DFT results

1. RhPd2Cu5 in I4/mmm: DFT-r2SCAN N(E) within ~0.2 eV of E_F 0.856 states/eV per atom
2. RhCu5Al6(010) surface in Cmmm, t_film = 12.6 Å: optB88-vdW N(E) within ~0.2 eV of E_F 0.248 states/eV per atom
3. InAl2C(10-10) surface in P6_3/mmc, t_film = 8.1 Å: DFT-r2SCAN N(E) within ~0.2 eV of E_F 0.082 states/eV per atom
4. CaAuBi2(100) surface in I4/mmm, t_film = 4.7 Å: DFT-HSE06 N(E) within ~0.2 eV of E_F 0.311 states/eV per atom
5. SnSi4C3Ge2 in Imm2, two-dimensional crystal, N = 2 layers: r2SCAN+rVV10 (remark: doubtful: differences from other cells or methods may come from unequal k-meshes, smearings or other settings) N(E) within ~0.2 eV of E_F 0.150 states/eV per atom
6. Cu6Zn in R-3: DFT-HSE06 N(E) within ~0.2 eV of E_F 0.210 states/eV per atom
7. Sc3Rh2Al in P4/mmm, (110) surface, 9.1 Å film: DFT-PBEsol (remark: doubtful) N(E) within ~0.2 eV of E_F 0.706 states/eV per atom
8. SrMgPt2Sn in I-4m2: DFT-r2SCAN N(E) within ~0.2 eV of E_F 0.430 states/eV per atom
9. α-tantalum(311) surface, t_film = 6.4 Å: DFT (LDA) N(E) within ~0.2 eV of E_F 1.303 states/eV per atom
10. ZrMnPt2(100) surface in I4/mmm, t_film = 10.0 Å: DFT-r2SCAN N(E) within ~0.2 eV of E_F 0.643 states/eV per atom, spin polarization around the Fermi energy -12.99 %, maximum site-projected spin moment 4.560 Bohr magnetons
11. Co2Pd2Ni(11-20) surface in R3m, t_film = 5.2 Å: DFT-PBEsol N(E) within ~0.2 eV of E_F 1.215 states/eV per atom, spin polarization around the Fermi energy -76.97 %, maximum site-projected spin moment 2.009 Bohr magnetons
12. Ti5Si(100) surface in Cmmm, t_film = 5.9 Å: DFT-HSE06 N(E) within ~0.2 eV of E_F 0.612 states/eV per atom